r2SCAN+rVV10 run on ZrSnO4 (P2/c), (111) surface finished: ionisation energy = 7.22 eV
r²SCAN run on LuFeO3 orthoferrite, (121) surface finished: ionisation energy = 5.66 eV
r2SCAN+rVV10 run on SrIF (P4/nmm), (001) surface finished: ionisation energy = 7.04 eV
r²SCAN run on monoclinic In2Ge2O7, (110) surface finished: ionisation energy = 7.73 eV
r²SCAN run on Ba3Tc2O8 (R-3m), (01-15) surface finished: ionisation energy = 3.66 eV
r²SCAN run on MnGaF5 (C2/c), (11-2) surface finished: ionisation energy = 6.46 eV
r2SCAN+rVV10 run on LiPt2Te3 (P-3m1), (0001) surface finished: ionisation energy = 4.70 eV
r2SCAN+rVV10 run on Ca3MoO6 (R-3), (21-34) surface finished: ionisation energy = 4.57 eV
r²SCAN run on Lu12TaSb3O28 (C2/m), (101) surface finished: ionisation energy = 6.14 eV
r²SCAN run on MgCdZn2Te4 (I-42m), (102) surface finished: ionisation energy = 5.62 eV
r²SCAN run on PbBiVO5 (P-1), (1-10) surface finished: ionisation energy = 5.33 eV
r²SCAN run on Sr2ZnTeO6 (C2/m), (110) surface finished: ionisation energy = 5.25 eV
r2SCAN+rVV10 run on NaSnO(AsO4) (C2/c), (100) surface finished: ionisation energy = 7.37 eV
r2SCAN+rVV10 run on RbNa2Au3Bi2 (R-3m), (0001) surface finished: ionisation energy = 2.38 eV
r²SCAN run on PbMgO3 (R3c), (11-20) surface finished: ionisation energy = 7.22 eV
r²SCAN run on In2TeS4 (P42/mcm), (001) surface finished: ionisation energy = 5.32 eV